First-principles data

Compound; Symmetry; Case; Theory; Result; lab value
Pb2ZrGeO6; I4mm, tetragonal; Amm2 configuration, 100% heteroatomic pairs; PBE+D3(BJ); energy relative to the ordered Pmm2 structure -31.23 meV/atom; -
CdI2-type PtSe2; -; ε_biax = -3% in the (0001) plane; PBE+D3(BJ); lattice strain perpendicular to the (0001) planes 4.596 %; -
blue gold (AuIn2); -; ε_biax = +0.5% in the (001) plane; DFT (PBEsol); "ρ 10.16 g cm⁻³; average nearest-neighbour interatomic distance 2.829 angstrom; minimum first-shell distance around Au 2.829 angstrom; longest Au–X distance (X = first-shell neighbor) 2.829 angstrom; lattice strain perpendicular to the (001) planes -0.516 %"; unstrained AuIn2 (Fm-3m): density 10.3 g/cm³
Cs; P63/mmc, hexagonal; -; DFT (PBE); "ρ 1.872 g cm⁻³; average nearest-neighbour interatomic distance 5.468 angstrom; cell parameter a 5.540 angstrom; cell parameter along the c axis 8.870 angstrom; Cs-site bond length averaged over the 12 nearest neighbours 5.504 angstrom"; Cs (bcc, Im-3m): density 1.87 g/cm³ (298 K)